DFT results

- In2SnSe (I-42d): PBEsol Hill-averaged shear modulus GH 15.66 GPa, VRH Young's modulus 41.50 GPa, elastic constant C11 51.13 GPa, elastic constant C12 34.15 GPa, elastic constant C13 32.71 GPa, elastic constant C33 54.83 GPa
- orthorhombic Hg2MgSe3 (Cmc21): PBEsol Hill-averaged shear modulus GH 13.74 GPa, VRH Young's modulus 37.71 GPa, polycrystalline Poisson's ratio ν (Hill average) 0.372, polycrystalline longitudinal elastic wave velocity vl 3.205 km s⁻¹, transverse elastic wave velocity in the polycrystal 1.446 km s⁻¹
- rhombohedral Hg2Se5Zn3 (R3m): PET-MAD-S 1.6 (machine-learned potential) Hill-averaged shear modulus GH 21.34 GPa, VRH Young's modulus 56.50 GPa, elastic constant C11 82.73 GPa, elastic constant C12 36.77 GPa, elastic constant C13 34.86 GPa, elastic constant C33 106.0 GPa
- tetragonal Be2CuInTe4 (I-42m): PET-OMat-S (machine-learned potential) Hill-averaged shear modulus GH 27.91 GPa, VRH Young's modulus 70.43 GPa, elastic constant C11 73.30 GPa, elastic constant C12 35.95 GPa, elastic constant C13 36.90 GPa, elastic constant C33 77.91 GPa
- monoclinic AlCu2InO4 (P2/m): PET-OMAD-S (machine-learned potential) Hill-averaged shear modulus GH 52.70 GPa, VRH Young's modulus 141.8 GPa, polycrystalline Poisson's ratio ν (Hill average) 0.346, polycrystalline longitudinal elastic wave velocity vl 6.156 km s⁻¹, transverse elastic wave velocity in the polycrystal 2.990 km s⁻¹, Debye temperature derived from elastic moduli 440.3 K
- orthorhombic BaO3Sr2 (Immm): MACE-MPA-0 (machine-learned potential) Hill-averaged shear modulus GH 47.16 GPa, VRH Young's modulus 117.7 GPa, polycrystalline Poisson's ratio ν (Hill average) 0.248, polycrystalline longitudinal elastic wave velocity vl 5.172 km s⁻¹, transverse elastic wave velocity in the polycrystal 2.994 km s⁻¹, Debye temperature derived from elastic moduli 371.0 K
- trigonal Ag2KNaSe2 (P-3m1): PET-OMAD-S (machine-learned potential) Hill-averaged shear modulus GH 16.27 GPa, VRH Young's modulus 41.69 GPa, elastic constant C11 88.41 GPa, elastic constant C12 43.74 GPa, elastic constant C13 16.45 GPa, elastic constant C33 25.29 GPa
- monoclinic AlCuSSe (Pm): PBEsol Hill-averaged shear modulus GH 7.04 GPa, VRH Young's modulus 18.00 GPa, highest zone-center phonon frequency of the computed cell 478.4 cm-1, energy relative to the composition-weighted average of CuAlSe2 and CuAlS2 in their P42/m forms 0.489 meV per atom, polycrystalline Poisson's ratio ν (Hill average) 0.279, polycrystalline longitudinal elastic wave velocity vl 2.543 km s⁻¹
- Hf2TiV3In2C2 (Fmmm): SevenNet-0 (machine-learned potential) Hill-averaged shear modulus GH 58.70 GPa, VRH Young's modulus 159.3 GPa, highest zone-center phonon frequency of the computed cell 699.7 cm-1, polycrystalline Poisson's ratio ν (Hill average) 0.357, polycrystalline longitudinal elastic wave velocity vl 5.463 km s⁻¹, transverse elastic wave velocity in the polycrystal 2.578 km s⁻¹
- B7NSb6 (R3): PET-OMat-S+D3(BJ) (machine-learned potential) Hill-averaged shear modulus GH 96.01 GPa, VRH Young's modulus 226.5 GPa, elastic constant C11 253.2 GPa, elastic constant C12 50.60 GPa, elastic constant C13 43.36 GPa, elastic constant C33 280.4 GPa
- tetragonal Ba5CaGa2O2 (I4/mmm): SevenNet-l3i5 (machine-learned potential) Hill-averaged shear modulus GH 15.20 GPa, VRH Young's modulus 39.22 GPa, highest zone-center phonon frequency of the computed cell 264.6 cm-1, polycrystalline Poisson's ratio ν (Hill average) 0.290, polycrystalline longitudinal elastic wave velocity vl 3.302 km s⁻¹, transverse elastic wave velocity in the polycrystal 1.795 km s⁻¹
- ZrHfN2 (Pmma): SevenNet-0 (machine-learned potential) Hill-averaged shear modulus GH 107.0 GPa, VRH Young's modulus 282.2 GPa, polycrystalline Poisson's ratio ν (Hill average) 0.319, polycrystalline longitudinal elastic wave velocity vl 6.245 km s⁻¹, transverse elastic wave velocity in the polycrystal 3.221 km s⁻¹, Debye temperature derived from elastic moduli 469.2 K
- cubic AgMo3 (Pm-3n): MACE-MPA-0 (machine-learned potential) Hill-averaged shear modulus GH 63.97 GPa, VRH Young's modulus 177.9 GPa, elastic constant C11 412.8 GPa, elastic constant C12 199.0 GPa, elastic constant C44 44.78 GPa, polycrystalline Poisson's ratio ν (Hill average) 0.390
- CsAg2Cl2I (P21/m): PBEsol Hill-averaged shear modulus GH 3.96 GPa, VRH Young's modulus 10.60 GPa, polycrystalline Poisson's ratio ν (Hill average) 0.338, polycrystalline longitudinal elastic wave velocity vl 1.840 km s⁻¹, transverse elastic wave velocity in the polycrystal 0.911 km s⁻¹
- triclinic BiBr5IInRb2 (P1): PET-OMat-S (machine-learned potential) Hill-averaged shear modulus GH 4.65 GPa, VRH Young's modulus 12.33 GPa, polycrystalline Poisson's ratio ν (Hill average) 0.325, polycrystalline longitudinal elastic wave velocity vl 2.143 km s⁻¹, transverse elastic wave velocity in the polycrystal 1.092 km s⁻¹, Debye temperature derived from elastic moduli 103.6 K
- cubic F6MgPb (Fm-3m): PET-MAD-S 1.6 (machine-learned potential) Hill-averaged shear modulus GH 35.50 GPa, VRH Young's modulus 92.55 GPa, elastic constant C11 187.8 GPa, elastic constant C12 23.90 GPa, elastic constant C44 18.67 GPa, polycrystalline Poisson's ratio ν (Hill average) 0.304